Relaxed structures from a DFT study of F on C's site at the Si core of the basal 90° Shockley partial in SiC (P63mc)

They can include metastable forms and reference structures, such as a clean host or a free molecule. Learned potentials proposed many of the starting structures, and made any amorphous part.

The defect in the dipole's cell (C447FSi448, charge +1), relaxed in r2SCAN:
896
Lattice="19.5304 -20.1947 -1.4829 17.7455 20.1947 1.5496 0 0 12.3107" pbc="T T T"
C 7.011 -2.977 -0.084
Si 5.333 -2.252 -0.102
C 19.097 -17.969 -0.029
Si 20.898 -17.345 -0.031
C 20.98 -15.451 -0.008
C 15.685 -15.424 -0.008
Si 17.461 -14.8 -0.005
Si 22.774 -14.828 -0.002
C 17.498 -12.907 0.016
C 22.813 -12.922 0.024
Si 15.736 -12.273 0.017
Si 21.04 -12.287 0.022
Si 26.388 -12.321 0.048
C 10.429 -10.413 0.026
C 15.736 -10.394 0.034
C 21.052 -10.39 0.04
Si 13.963 -9.776 0.035
Si 19.272 -9.759 0.041
C 8.649 -7.949 0.006
Si 10.421 -7.354 0.038
C 31.814 -5.319 0.035
Si 6.935 -4.85 -0.032
Si 28.228 -4.651 0.044
C 33.729 -2.81 0.002
C 28.235 -2.7 0.017
Si 31.962 -2.152 -0.009
C 26.399 -10.401 0.054
Si 24.619 -9.755 0.05
C 13.943 -7.898 0.052
C 19.253 -7.861 0.059
C 24.618 -7.834 0.065
C 29.976 -7.835 0.056
Si 15.698 -7.257 0.06
Si 21.024 -7.23 0.065
Si 26.403 -7.2 0.07
C 10.414 -5.506 0.062
C 15.647 -5.373 0.083
C 20.974 -5.336 0.083
C 26.396 -5.263 0.088
Si 12.14 -4.817 0.084
Si 17.394 -4.725 0.087
Si 22.74 -4.691 0.092
C 12.085 -2.932 0.131
C 17.281 -2.833 0.108
C 22.632 -2.794 0.115
Si 15.483 -2.217 0.12
Si 20.796 -2.181 0.109
C 15.258 -0.332 0.147
C 20.588 -0.298 0.122
Si 18.773 0.328 0.121
Si 10.321 -2.406 0.156
Si 26.379 -2.405 0.162
Si 13.428 0.279 0.195
C 9.897 -0.573 0.452
F 26.772 -0.683 1.102
C 8.31 -0.558 1.101
C 29.555 -0.188 1.346
C 4.436 -2.873 1.449
Si 7.891 -2.39 1.442
C 2.928 -0.317 1.415
Si 4.758 0.293 1.367
Si 31.383 0.392 1.445
C 4.936 2.184 1.431
Si 6.777 2.766 1.439
Si 18.242 -17.331 1.512
C 23.655 -15.472 1.533
C 18.325 -15.44 1.531
Si 14.839 -14.766 1.535
Si 20.109 -14.812 1.535
Si 7.768 -7.347 1.538
C 7.78 -5.492 1.521
C 31.001 -2.762 1.549
Si 2.712 -2.212 1.453
Si 34.668 -2.185 1.534
Si 29.222 -2.068 1.538
C 34.869 -0.291 1.498
Si 36.678 0.334 1.507
C 31.574 2.278 1.509
Si 33.355 2.884 1.519
Si 28.178 3.014 1.535
C 6.819 4.675 1.495
C 28.173 4.859 1.549
Si 29.947 5.451 1.548
Si 10.432 10.428 1.547
C 15.8 12.31 1.533
C 21.1 12.287 1.535
Si 17.585 12.933 1.53
Si 22.872 12.891 1.536
Si 12.245 12.968 1.533
C 17.644 14.826 1.509
C 22.909 14.766 1.512
Si 14.101 15.484 1.509
Si 19.435 15.454 1.503
C 19.552 17.351 1.472
Si 17.809 17.997 1.475
C 14.859 -12.887 1.554
C 20.15 -12.912 1.557
C 25.487 -12.948 1.579
Si 13.092 -12.268 1.555
Si 18.383 -12.281 1.558
Si 23.711 -12.299 1.569
C 13.088 -10.404 1.57
C 18.389 -10.392 1.576
C 23.725 -10.391 1.585
Si 11.314 -9.803 1.568
Si 16.614 -9.762 1.577
Si 21.941 -9.758 1.584
Si 27.293 -9.758 1.598
C 11.303 -7.943 1.578
C 16.59 -7.873 1.596
C 21.928 -7.852 1.601
C 27.299 -7.827 1.607
Si 13.055 -7.295 1.593
Si 18.354 -7.241 1.601
Si 23.705 -7.221 1.608
Si 29.088 -7.194 1.601
C 13.021 -5.422 1.619
C 18.299 -5.353 1.621
C 23.666 -5.32 1.624
C 29.106 -5.262 1.597
Si 9.543 -4.915 1.602
Si 14.754 -4.75 1.627
Si 20.057 -4.711 1.626
Si 30.934 -4.669 1.576
C 19.941 -2.818 1.644
Si 18.129 -2.2 1.647
Si 23.521 -2.145 1.632
C 23.36 -0.255 1.626
Si 21.471 0.352 1.635
C 10.51 2.085 1.648
C 15.94 2.203 1.645
C 21.254 2.236 1.63
C 26.439 2.304 1.629
Si 12.303 2.768 1.645
Si 17.7 2.841 1.632
Si 22.976 2.905 1.634
C 12.237 4.671 1.603
C 17.614 4.729 1.606
C 22.918 4.779 1.609
Si 8.626 5.283 1.562
Si 14.02 5.331 1.601
Si 19.377 5.371 1.601
Si 24.662 5.44 1.597
C 8.636 7.216 1.556
C 13.992 7.239 1.578
C 19.339 7.262 1.58
C 24.643 7.306 1.579
C 29.951 7.319 1.564
Si 12.205 7.86 1.57
Si 17.557 7.882 1.576
Si 22.867 7.902 1.578
Si 28.179 7.926 1.566
C 12.208 9.774 1.553
C 17.55 9.773 1.557
C 22.857 9.771 1.562
Si 15.777 10.408 1.552
Si 21.088 10.402 1.556
Si 26.398 10.385 1.567
Si 25.441 -4.69 1.651
C 9.558 -3.086 1.666
C 14.654 -2.858 1.657
C 25.379 -2.775 1.675
Si 12.869 -2.259 1.679
C 17.927 -0.315 1.659
Si 16.109 0.311 1.676
C 12.579 -0.377 1.761
Si 10.705 0.186 1.891
Si 26.792 0.593 2.239
Si 7.491 0.207 2.748
C 5.618 -0.359 2.877
Si 28.934 0.586 2.936
C 19.099 -17.968 3.049
Si 20.899 -17.345 3.047
Si 6.935 -4.85 3.045
C 7.011 -2.977 2.994
Si 5.333 -2.252 2.976
C 32.223 -0.26 2.994
Si 2.07 0.322 2.963
Si 34.03 0.351 3.032
C 7.684 2.105 2.968
C 2.237 2.213 2.985
Si 4.053 2.825 2.979
Si 5.929 5.329 3.036
C 20.289 14.81 3.047
Si 22.071 15.425 3.042
Si 16.779 15.466 3.045
C 16.892 17.365 3.02
C 20.981 -15.451 3.07
C 15.69 -15.42 3.071
Si 17.464 -14.798 3.075
Si 22.774 -14.828 3.076
C 17.5 -12.905 3.094
C 22.813 -12.922 3.102
Si 15.738 -12.271 3.096
Si 21.041 -12.287 3.101
Si 26.388 -12.32 3.126
C 10.429 -10.413 3.103
C 15.737 -10.393 3.113
C 21.052 -10.391 3.119
C 26.399 -10.401 3.133
Si 13.964 -9.776 3.113
Si 19.273 -9.759 3.12
Si 24.619 -9.754 3.129
C 8.649 -7.948 3.083
C 13.943 -7.898 3.13
C 19.253 -7.861 3.138
C 24.617 -7.835 3.144
C 29.977 -7.836 3.139
Si 10.421 -7.354 3.116
Si 15.698 -7.257 3.138
Si 21.024 -7.23 3.143
C 10.414 -5.506 3.139
C 31.817 -5.321 3.115
Si 28.187 -4.592 3.13
C 33.736 -2.811 3.08
C 28.177 -2.612 3.104
Si 31.972 -2.151 3.072
C 34.199 2.241 3.056
C 29.042 2.432 3.067
Si 9.544 2.691 3.139
Si 30.79 2.97 3.063
C 9.527 4.625 3.119
C 14.935 4.71 3.145
C 20.276 4.741 3.143
C 25.552 4.82 3.129
C 30.821 4.833 3.082
Si 11.32 5.294 3.132
Si 16.708 5.355 3.14
Si 22.026 5.394 3.142
Si 27.303 5.469 3.098
C 11.311 7.217 3.111
C 16.671 7.253 3.118
C 21.994 7.276 3.12
C 27.294 7.327 3.103
Si 9.531 7.859 3.096
Si 14.884 7.872 3.114
Si 20.217 7.89 3.116
Si 25.52 7.919 3.113
C 9.538 9.783 3.087
C 14.883 9.772 3.094
C 20.207 9.772 3.097
C 25.512 9.777 3.106
Si 13.106 10.413 3.089
Si 18.438 10.407 3.092
Si 23.738 10.391 3.098
C 13.128 12.326 3.075
C 18.458 12.302 3.072
C 23.74 12.263 3.08
Si 14.922 12.944 3.07
Si 20.235 12.921 3.07
C 14.976 14.842 3.051
Si 26.402 -7.194 3.152
C 15.648 -5.373 3.161
C 20.975 -5.334 3.16
C 26.388 -5.269 3.171
Si 12.14 -4.817 3.162
Si 17.394 -4.726 3.164
Si 22.743 -4.689 3.166
C 12.085 -2.933 3.208
C 17.282 -2.833 3.184
C 22.647 -2.785 3.174
Si 10.321 -2.406 3.233
Si 15.483 -2.218 3.197
Si 20.809 -2.182 3.177
Si 26.238 -2.103 3.25
C 15.258 -0.333 3.223
C 20.619 -0.297 3.177
Si 18.787 0.328 3.184
C 13.246 2.171 3.196
C 18.609 2.218 3.172
C 23.865 2.264 3.175
Si 15.019 2.819 3.178
Si 20.357 2.855 3.167
Si 25.563 2.964 3.179
Si 13.428 0.279 3.272
Si 24.063 0.376 3.253
C 9.897 -0.573 3.529
C 25.827 -0.25 3.481
C 8.309 -0.558 4.178
Si 4.757 0.293 4.445
C 4.436 -2.873 4.527
Si 7.891 -2.39 4.519
Si 2.712 -2.212 4.531
C 2.927 -0.317 4.493
C 29.661 -0.197 4.458
Si 31.439 0.39 4.543
C 4.935 2.184 4.509
Si 6.776 2.766 4.517
C 19.552 17.351 4.55
C 18.001 19.893 4.527
Si 18.245 -17.331 4.593
C 23.654 -15.472 4.611
C 18.327 -15.44 4.611
Si 14.834 -14.772 4.613
Si 20.109 -14.811 4.614
C 14.857 -12.891 4.631
C 20.15 -12.912 4.636
Si 13.092 -12.267 4.634
Si 18.383 -12.281 4.637
Si 23.711 -12.298 4.647
C 13.088 -10.403 4.648
Si 11.314 -9.803 4.645
Si 7.767 -7.346 4.616
C 7.78 -5.492 4.599
C 31.004 -2.764 4.623
Si 34.671 -2.185 4.612
Si 29.221 -2.057 4.607
C 34.872 -0.29 4.578
Si 36.68 0.335 4.585
C 31.594 2.28 4.594
Si 33.367 2.887 4.602
Si 28.177 3.034 4.623
C 6.818 4.675 4.573
C 28.179 4.876 4.629
Si 8.626 5.283 4.639
Si 29.952 5.46 4.626
C 8.636 7.216 4.634
C 29.954 7.325 4.642
Si 12.205 7.86 4.648
Si 28.18 7.926 4.644
C 12.208 9.774 4.631
C 17.55 9.773 4.634
C 22.857 9.77 4.639
Si 10.432 10.428 4.627
Si 15.777 10.407 4.63
Si 21.089 10.401 4.633
Si 26.398 10.385 4.644
C 15.8 12.31 4.611
C 21.1 12.287 4.612
Si 17.585 12.933 4.607
Si 22.872 12.891 4.613
Si 12.246 12.968 4.613
C 17.644 14.826 4.587
C 22.909 14.767 4.59
Si 14.103 15.484 4.589
Si 19.435 15.454 4.581
Si 17.809 17.997 4.553
C 25.487 -12.948 4.657
C 18.389 -10.392 4.655
C 23.725 -10.391 4.663
Si 16.614 -9.762 4.656
Si 21.941 -9.757 4.662
Si 27.293 -9.756 4.676
C 11.303 -7.943 4.655
C 16.59 -7.872 4.674
C 21.929 -7.851 4.679
C 27.299 -7.825 4.685
Si 13.055 -7.295 4.671
Si 18.354 -7.24 4.679
Si 23.706 -7.214 4.685
Si 29.083 -7.181 4.675
C 13.021 -5.422 4.696
C 18.3 -5.352 4.699
C 23.666 -5.312 4.702
C 29.097 -5.243 4.666
Si 9.543 -4.915 4.68
Si 14.754 -4.75 4.704
Si 20.057 -4.71 4.702
Si 25.444 -4.659 4.723
Si 30.93 -4.666 4.652
C 9.558 -3.086 4.744
C 14.655 -2.858 4.734
C 19.946 -2.816 4.715
Si 18.132 -2.199 4.721
Si 23.489 -2.156 4.736
C 17.933 -0.314 4.726
Si 16.111 0.311 4.748
Si 21.421 0.342 4.739
C 10.51 2.085 4.725
C 15.939 2.203 4.72
C 21.248 2.232 4.71
C 26.441 2.38 4.716
Si 12.303 2.768 4.723
Si 17.7 2.839 4.708
Si 22.981 2.883 4.712
C 12.237 4.671 4.68
C 17.614 4.728 4.682
C 22.92 4.765 4.68
Si 14.02 5.331 4.678
Si 19.376 5.369 4.677
Si 24.662 5.432 4.67
C 13.992 7.238 4.655
C 19.338 7.261 4.657
C 24.644 7.3 4.652
Si 17.557 7.882 4.654
Si 22.868 7.9 4.654
C 25.352 -2.763 4.765
Si 12.869 -2.259 4.756
C 12.579 -0.377 4.838
C 23.218 -0.277 4.769
Si 10.705 0.186 4.968
Si 26.631 0.538 5.031
Si 7.492 0.207 5.826
Si 28.841 0.551 5.935
C 5.618 -0.359 5.955
Si 2.069 0.322 6.042
C 7.684 2.105 6.046
C 19.099 -17.969 6.129
Si 20.899 -17.345 6.126
C 20.981 -15.451 6.149
C 15.686 -15.424 6.148
Si 6.935 -4.85 6.123
C 7.011 -2.977 6.071
Si 5.333 -2.252 6.053
Si 31.974 -2.152 6.149
C 32.247 -0.264 6.089
Si 34.041 0.351 6.12
C 2.237 2.214 6.064
C 34.206 2.241 6.139
C 29.011 2.399 6.139
Si 4.053 2.825 6.057
Si 30.771 2.949 6.139
Si 5.928 5.33 6.114
C 18.458 12.302 6.149
Si 14.922 12.943 6.147
Si 20.235 12.922 6.147
C 14.977 14.84 6.129
C 20.289 14.81 6.124
Si 22.07 15.425 6.12
Si 16.78 15.466 6.123
C 16.894 17.364 6.098
Si 17.461 -14.8 6.152
Si 22.774 -14.828 6.154
C 17.498 -12.907 6.172
C 22.813 -12.922 6.18
Si 15.736 -12.274 6.174
Si 21.04 -12.287 6.179
Si 26.388 -12.319 6.203
C 10.429 -10.412 6.181
C 15.736 -10.395 6.191
C 21.052 -10.39 6.197
C 26.399 -10.4 6.21
Si 13.963 -9.776 6.191
Si 19.272 -9.759 6.198
Si 24.619 -9.752 6.206
C 8.648 -7.949 6.161
C 13.943 -7.898 6.208
C 19.252 -7.862 6.216
C 24.616 -7.832 6.221
C 29.975 -7.83 6.213
Si 10.421 -7.354 6.194
Si 15.698 -7.256 6.216
Si 21.022 -7.231 6.22
Si 26.401 -7.186 6.227
C 10.414 -5.506 6.217
C 15.648 -5.372 6.239
C 20.97 -5.337 6.239
C 26.387 -5.263 6.246
C 31.815 -5.321 6.191
Si 12.14 -4.817 6.239
Si 17.395 -4.725 6.242
Si 22.737 -4.694 6.246
Si 28.182 -4.583 6.202
C 33.737 -2.813 6.158
C 28.171 -2.604 6.174
C 18.602 2.218 6.25
Si 9.544 2.691 6.216
Si 20.35 2.857 6.243
Si 25.565 2.976 6.249
C 9.527 4.625 6.196
C 14.935 4.71 6.222
C 20.273 4.742 6.219
C 25.544 4.835 6.21
C 30.812 4.82 6.159
Si 11.32 5.294 6.21
Si 16.708 5.355 6.217
Si 22.026 5.39 6.214
Si 27.298 5.474 6.175
C 11.311 7.218 6.189
C 16.671 7.253 6.195
C 21.995 7.273 6.195
C 27.293 7.331 6.181
Si 9.531 7.859 6.174
Si 14.884 7.872 6.191
Si 20.218 7.889 6.192
Si 25.519 7.918 6.189
C 9.537 9.783 6.164
C 14.883 9.772 6.172
C 20.207 9.771 6.175
C 25.511 9.777 6.183
Si 13.107 10.413 6.167
Si 18.438 10.406 6.17
Si 23.738 10.392 6.175
C 13.129 12.326 6.153
C 23.74 12.263 6.157
C 12.086 -2.932 6.286
C 17.284 -2.832 6.26
C 22.623 -2.799 6.268
Si 10.321 -2.406 6.311
Si 15.485 -2.217 6.273
Si 20.793 -2.183 6.262
Si 26.225 -2.079 6.305
C 15.26 -0.332 6.298
C 20.569 -0.301 6.269
Si 13.429 0.279 6.348
Si 18.766 0.326 6.268
Si 24.034 0.373 6.33
C 13.246 2.171 6.273
C 23.863 2.264 6.254
Si 15.018 2.818 6.255
C 25.824 -0.225 6.489
C 9.898 -0.573 6.607
C 8.31 -0.558 7.256
C 29.617 -0.197 7.5
Si 4.757 0.293 7.523
C 4.436 -2.873 7.605
Si 7.891 -2.39 7.597
Si 2.712 -2.212 7.609
C 2.927 -0.317 7.571
Si 31.407 0.387 7.607
C 4.936 2.184 7.587
Si 6.777 2.766 7.594
C 19.553 17.351 7.628
Si 17.81 17.997 7.631
C 17.999 19.893 7.608
Si 18.24 -17.333 7.67
C 23.655 -15.472 7.689
C 18.324 -15.441 7.688
Si 14.829 -14.776 7.69
Si 20.107 -14.812 7.691
C 14.854 -12.894 7.709
C 20.149 -12.913 7.713
C 25.487 -12.948 7.734
Si 13.09 -12.269 7.711
Si 18.381 -12.282 7.715
Si 23.711 -12.298 7.724
C 13.088 -10.404 7.726
C 18.388 -10.393 7.733
C 23.725 -10.39 7.741
Si 11.313 -9.803 7.723
Si 16.613 -9.763 7.734
Si 21.942 -9.756 7.74
C 11.303 -7.943 7.733
Si 7.767 -7.347 7.694
Si 13.055 -7.295 7.748
Si 29.083 -7.18 7.75
C 7.78 -5.492 7.677
C 29.095 -5.242 7.74
Si 30.928 -4.665 7.726
C 30.998 -2.763 7.697
Si 34.67 -2.185 7.691
Si 29.213 -2.054 7.671
C 34.871 -0.291 7.665
Si 36.679 0.334 7.668
C 31.583 2.275 7.669
Si 33.358 2.884 7.679
Si 28.16 3.027 7.691
C 6.818 4.675 7.651
C 28.175 4.872 7.703
Si 8.626 5.283 7.717
Si 24.656 5.442 7.746
Si 29.946 5.455 7.701
C 8.635 7.216 7.712
C 13.992 7.239 7.733
C 19.338 7.262 7.734
C 24.64 7.308 7.731
C 29.953 7.323 7.719
Si 12.204 7.861 7.725
Si 17.557 7.882 7.731
Si 22.866 7.904 7.73
Si 28.179 7.927 7.722
C 12.207 9.775 7.708
C 17.551 9.773 7.712
C 22.856 9.773 7.716
Si 10.431 10.431 7.702
Si 15.777 10.407 7.707
Si 21.088 10.402 7.71
Si 26.397 10.384 7.721
C 15.801 12.31 7.689
C 21.1 12.287 7.69
Si 17.585 12.933 7.685
Si 22.872 12.891 7.691
Si 12.245 12.969 7.689
C 17.645 14.826 7.665
C 22.909 14.767 7.667
Si 14.103 15.483 7.665
Si 19.436 15.454 7.658
Si 27.292 -9.755 7.753
C 16.59 -7.873 7.752
C 21.929 -7.85 7.757
C 27.298 -7.823 7.762
Si 18.353 -7.241 7.757
Si 23.706 -7.212 7.762
C 13.022 -5.422 7.774
C 18.298 -5.352 7.778
C 23.667 -5.31 7.781
Si 9.543 -4.915 7.757
Si 14.754 -4.75 7.782
Si 20.056 -4.711 7.781
Si 25.445 -4.65 7.79
C 9.558 -3.086 7.821
C 14.656 -2.857 7.811
C 19.94 -2.818 7.801
C 25.35 -2.75 7.838
Si 12.87 -2.259 7.834
Si 18.127 -2.198 7.802
Si 23.482 -2.154 7.812
C 17.917 -0.313 7.81
C 23.188 -0.279 7.836
Si 16.104 0.311 7.829
Si 21.396 0.344 7.812
C 10.51 2.085 7.803
C 15.936 2.203 7.799
C 21.24 2.235 7.785
C 26.421 2.397 7.791
Si 12.304 2.768 7.8
Si 17.696 2.841 7.785
Si 22.974 2.888 7.782
C 12.237 4.671 7.758
C 17.613 4.729 7.76
C 22.915 4.769 7.756
Si 14.02 5.331 7.756
Si 19.375 5.371 7.754
C 12.58 -0.376 7.915
Si 10.706 0.186 8.046
Si 26.601 0.555 8.055
Si 7.492 0.207 8.903
C 5.618 -0.359 9.033
Si 28.796 0.547 8.981
C 7.011 -2.977 9.149
Si 5.333 -2.252 9.131
Si 2.07 0.322 9.12
C 7.684 2.105 9.124
C 2.237 2.213 9.142
Si 4.054 2.825 9.135
C 19.097 -17.97 9.205
Si 20.898 -17.346 9.203
C 20.98 -15.451 9.226
C 15.681 -15.427 9.226
Si 17.458 -14.802 9.23
Si 22.774 -14.828 9.232
C 17.496 -12.908 9.25
C 8.649 -7.949 9.239
Si 6.935 -4.85 9.201
C 33.732 -2.811 9.235
C 28.166 -2.609 9.247
Si 31.966 -2.153 9.222
C 32.207 -0.263 9.169
Si 34.02 0.35 9.199
C 34.196 2.239 9.216
C 28.996 2.39 9.207
Si 30.757 2.944 9.21
C 30.806 4.815 9.235
Si 5.929 5.33 9.191
Si 27.295 5.473 9.25
C 9.537 9.783 9.241
C 14.883 9.772 9.25
Si 13.107 10.413 9.244
Si 18.437 10.407 9.248
C 13.129 12.326 9.229
C 18.457 12.302 9.227
C 23.74 12.263 9.235
Si 14.922 12.943 9.225
Si 20.234 12.922 9.225
C 14.977 14.841 9.207
C 20.289 14.81 9.202
Si 22.07 15.425 9.198
Si 16.78 15.466 9.2
C 16.893 17.364 9.176
C 22.813 -12.922 9.257
Si 15.734 -12.276 9.251
Si 21.04 -12.287 9.256
Si 26.388 -12.32 9.28
C 10.429 -10.413 9.259
C 15.736 -10.396 9.268
C 21.052 -10.39 9.275
C 26.399 -10.4 9.287
Si 13.963 -9.777 9.268
Si 19.273 -9.759 9.275
Si 24.619 -9.753 9.283
C 13.943 -7.899 9.285
C 19.253 -7.861 9.293
C 24.617 -7.832 9.298
C 29.978 -7.836 9.285
Si 10.421 -7.354 9.271
Si 15.697 -7.256 9.294
Si 21.024 -7.229 9.298
Si 26.4 -7.188 9.303
C 10.414 -5.506 9.295
C 15.647 -5.373 9.317
C 20.974 -5.335 9.318
C 26.386 -5.257 9.32
C 31.816 -5.321 9.266
Si 12.14 -4.817 9.317
Si 17.394 -4.725 9.32
Si 22.74 -4.688 9.323
Si 28.183 -4.588 9.274
C 17.281 -2.832 9.341
Si 20.792 -2.18 9.343
C 20.559 -0.298 9.349
Si 18.759 0.327 9.348
C 18.599 2.219 9.327
C 23.848 2.271 9.326
Si 9.544 2.691 9.294
Si 15.018 2.819 9.334
Si 20.346 2.86 9.319
Si 25.547 2.991 9.314
C 9.527 4.625 9.274
C 14.935 4.71 9.301
C 20.272 4.745 9.297
C 25.536 4.845 9.286
Si 11.32 5.294 9.287
Si 16.708 5.355 9.295
Si 22.023 5.398 9.288
C 11.311 7.218 9.266
C 16.671 7.254 9.273
C 21.994 7.279 9.272
C 27.293 7.33 9.259
Si 9.53 7.859 9.251
Si 14.885 7.872 9.269
Si 20.217 7.891 9.27
Si 25.518 7.918 9.268
C 20.206 9.773 9.253
C 25.51 9.777 9.261
Si 23.737 10.391 9.253
C 12.086 -2.932 9.363
C 22.633 -2.792 9.355
Si 10.322 -2.406 9.389
Si 15.483 -2.217 9.353
Si 26.232 -2.06 9.363
C 15.258 -0.332 9.38
Si 13.428 0.279 9.428
Si 23.998 0.376 9.373
C 13.245 2.171 9.352
C 25.782 -0.22 9.517
C 9.898 -0.573 9.685
C 8.31 -0.557 10.334
C 2.929 -0.317 10.649
C 29.528 -0.194 10.588
Si 4.758 0.293 10.6
Si 18.239 -17.333 10.746
C 4.436 -2.874 10.682
Si 7.891 -2.39 10.675
Si 2.712 -2.212 10.687
Si 29.21 -2.071 10.739
C 34.867 -0.291 10.738
Si 36.677 0.334 10.743
Si 31.364 0.389 10.69
C 4.936 2.184 10.665
C 31.567 2.272 10.745
Si 6.777 2.766 10.672
C 6.819 4.675 10.728
C 17.644 14.826 10.743
C 22.909 14.766 10.745
Si 14.102 15.484 10.741
Si 19.436 15.454 10.736
C 19.553 17.351 10.706
Si 17.81 17.997 10.709
C 18.002 19.892 10.686
C 23.655 -15.472 10.766
C 18.324 -15.441 10.764
Si 14.826 -14.779 10.767
Si 20.107 -14.812 10.768
C 14.852 -12.896 10.787
C 20.149 -12.913 10.79
C 25.487 -12.947 10.812
Si 13.089 -12.271 10.788
Si 18.382 -12.282 10.791
Si 23.711 -12.298 10.802
C 13.087 -10.405 10.803
C 18.389 -10.392 10.809
C 23.725 -10.391 10.818
Si 11.313 -9.803 10.801
Si 16.614 -9.763 10.81
Si 21.943 -9.755 10.817
Si 27.292 -9.758 10.829
C 11.303 -7.943 10.811
C 16.59 -7.873 10.829
C 21.932 -7.847 10.834
C 27.299 -7.827 10.837
Si 7.768 -7.347 10.771
Si 13.055 -7.295 10.826
Si 18.353 -7.241 10.835
Si 23.71 -7.213 10.839
Si 29.088 -7.195 10.821
C 7.78 -5.492 10.754
C 29.105 -5.265 10.806
Si 9.543 -4.915 10.835
Si 30.932 -4.67 10.801
C 30.994 -2.762 10.772
Si 34.666 -2.185 10.767
Si 22.962 2.915 10.849
Si 33.349 2.88 10.755
Si 28.147 3.018 10.757
C 12.237 4.671 10.836
C 17.614 4.729 10.839
C 22.912 4.786 10.829
C 28.17 4.865 10.779
Si 8.626 5.284 10.795
Si 14.02 5.331 10.834
Si 19.376 5.371 10.833
Si 24.661 5.439 10.829
Si 29.941 5.451 10.777
C 8.635 7.216 10.789
C 13.992 7.238 10.811
C 19.339 7.263 10.813
C 24.643 7.306 10.813
C 29.951 7.319 10.796
Si 12.205 7.86 10.803
Si 17.558 7.882 10.809
Si 22.867 7.901 10.81
Si 28.179 7.926 10.799
C 12.208 9.774 10.786
C 17.55 9.773 10.79
C 22.857 9.771 10.795
Si 10.433 10.428 10.777
Si 15.777 10.408 10.785
Si 21.088 10.402 10.788
Si 26.397 10.384 10.799
C 15.8 12.31 10.767
C 21.1 12.287 10.768
Si 17.585 12.933 10.763
Si 22.872 12.891 10.769
Si 12.246 12.968 10.765
C 13.021 -5.422 10.852
C 18.299 -5.352 10.855
C 23.674 -5.302 10.859
Si 14.754 -4.75 10.86
Si 20.056 -4.71 10.859
Si 25.453 -4.666 10.864
C 9.559 -3.086 10.899
C 14.654 -2.858 10.89
C 19.94 -2.816 10.88
C 25.385 -2.709 10.932
Si 12.869 -2.259 10.912
Si 18.127 -2.198 10.882
Si 23.478 -2.13 10.901
C 17.923 -0.313 10.895
C 23.175 -0.262 10.899
Si 16.106 0.311 10.91
Si 21.395 0.349 10.886
C 10.51 2.085 10.881
C 15.938 2.203 10.878
C 21.238 2.24 10.861
C 26.402 2.413 10.851
Si 12.304 2.768 10.878
Si 17.698 2.841 10.865
C 12.579 -0.377 10.994
Si 10.705 0.186 11.124
Si 26.339 0.569 11.16
Si 7.492 0.207 11.981
C 5.619 -0.359 12.11
Si 28.724 0.542 12.082
C 32.205 -0.264 12.233
Si 2.07 0.322 12.196
C 7.684 2.105 12.201
C 2.237 2.213 12.219
Si 4.053 2.825 12.212
Si 34.02 0.35 12.269
Si 24.099 0.493 12.333
C 34.195 2.238 12.29
C 28.977 2.378 12.279
Si 30.749 2.937 12.285
C 30.8 4.809 12.313
Si 5.929 5.329 12.268
Si 27.301 5.471 12.329
C 11.311 7.218 12.344
C 27.296 7.329 12.337
Si 9.531 7.859 12.329
Si 14.885 7.872 12.347
Si 20.217 7.89 12.349
Si 25.52 7.919 12.347
C 9.538 9.783 12.318
C 14.883 9.772 12.327
C 20.207 9.772 12.331
C 25.512 9.777 12.34
Si 13.106 10.413 12.322
Si 18.438 10.407 12.325
Si 23.738 10.391 12.331
C 13.128 12.326 12.307
C 18.458 12.302 12.305
C 23.74 12.263 12.313
Si 14.922 12.944 12.303
Si 20.235 12.922 12.303
C 14.976 14.842 12.284
C 20.289 14.81 12.28
Si 22.071 15.425 12.275
Si 16.779 15.466 12.278
C 16.891 17.365 12.254
C 13.246 2.171 12.43
C 18.606 2.219 12.408
C 23.832 2.342 12.396
Si 9.544 2.691 12.372
Si 15.019 2.819 12.412
Si 20.353 2.86 12.399
Si 25.559 2.979 12.398
C 9.527 4.625 12.352
C 14.936 4.71 12.378
C 20.275 4.744 12.377
C 25.551 4.835 12.379
Si 11.32 5.294 12.365
Si 16.708 5.355 12.373
Si 22.026 5.396 12.373
C 16.671 7.254 12.351
C 21.994 7.277 12.353
C 18.001 19.892 13.761
